{"formula": "cubic Al3Ti", "case": "Ti-site Ir, 11.1% Ir", "xc": "HSE06", "mean density of states in a window of roughly ±0.4 eV centred on EF [states/eV per atom]": 0.389}
{"formula": "RuV7", "sg": "Im-3m", "case": "neutral Ru-on-vanadium antisite defect (next to 2 Ru and 6 V), 32-atom cell", "xc": "HISS", "mean density of states in a window of roughly ±0.4 eV centred on EF [states/eV per atom]": 0.911}
{"formula": "YAgAl", "sg": "P-6m2", "xc": "r2SCAN", "mean density of states in a window of roughly ±0.4 eV centred on EF [states/eV per atom]": 0.518}
{"formula": "L21 AlCo2Ta", "case": "Ta-site Bi, 1 in 8", "xc": "r2SCAN", "mean density of states in a window of roughly ±0.4 eV centred on EF [states/eV per atom]": 0.227, "spin polarization near the Fermi level [%]": 95.31, "M_tot per cell [Bohr magnetons]": 16, "maximum local spin moment [Bohr magnetons]": 1.242}
{"formula": "Zr10Mo10B2C13", "sg": "P-1", "case": "close pair", "xc": "vdW-DF2", "mean density of states in a window of roughly ±0.4 eV centred on EF [states/eV per atom]": 0.464}
{"formula": "GaZnNi", "sg": "P42/mmc", "case": "neutral Ni-on-Ga antisite defect, 24-atom cell", "xc": "HSE12s", "mean density of states in a window of roughly ±0.4 eV centred on EF [states/eV per atom]": 0.323}
{"formula": "TaNb2WSe8", "sg": "Pmm2", "case": "neutral Nb vacancy (site 1 of 2), 48-atom cell", "xc": "r²SCAN+SOC", "mean density of states in a window of roughly ±0.4 eV centred on EF [states/eV per atom]": 0.437}
{"formula": "cubic Ti2C", "case": "Ti-site Y, 12.5% Y", "xc": "HISS", "mean density of states in a window of roughly ±0.4 eV centred on EF [states/eV per atom]": 0.393}
{"formula": "Ga2In3Mg4", "sg": "C2/m", "case": "neutral Mg-on-In antisite defect (next to 4 In and 8 Mg), 36-atom cell", "xc": "r2SCAN", "mean density of states in a window of roughly ±0.4 eV centred on EF [states/eV per atom]": 0.357}
{"formula": "Al2Mo3C", "sg": "P4132", "case": "Mo-site Zr, 1 in 12", "xc": "LDA", "mean density of states in a window of roughly ±0.4 eV centred on EF [states/eV per atom]": 0.598}
{"formula": "Zr2Mo3Si4", "sg": "P21/c", "xc": "PBEsol", "mean density of states in a window of roughly ±0.4 eV centred on EF [states/eV per atom]": 0.580, "Hill shear modulus [GPa]": 107.7, "E_Hill [GPa]": 274.1, "Hill-averaged Poisson ratio": 0.273, "longitudinal wave speed cL in a polycrystal [km s⁻¹]": 7.023, "aggregate shear-wave velocity VS [km s⁻¹]": 3.924}
{"formula": "CuMn2V6Ti6", "sg": "Fmmm", "xc": "HISS", "mean density of states in a window of roughly ±0.4 eV centred on EF [states/eV per atom]": 0.765}
{"formula": "Ni4CuSe8", "sg": "F-43m", "xc": "r2SCAN", "mean density of states in a window of roughly ±0.4 eV centred on EF [states/eV per atom]": 0.557}
{"formula": "Zn4LaMg8", "sg": "I4/mmm", "case": "Zn-site Al (site 1 of 2), 1 in 16", "xc": "HSE06", "remark": "doubtful", "mean density of states in a window of roughly ±0.4 eV centred on EF [states/eV per atom]": 0.260}
{"formula": "AlMg4Ca5", "sg": "P4/mmm", "case": "neutral Ca monovacancy (site 1 of 3), 40-atom cell", "xc": "OFR2", "mean density of states in a window of roughly ±0.4 eV centred on EF [states/eV per atom]": 0.747}
{"formula": "Cu2CaO3", "sg": "Pmmn", "case": "Ca-site Ta, 1 in 8", "xc": "PBEsol", "mean density of states in a window of roughly ±0.4 eV centred on EF [states/eV per atom]": 0.343}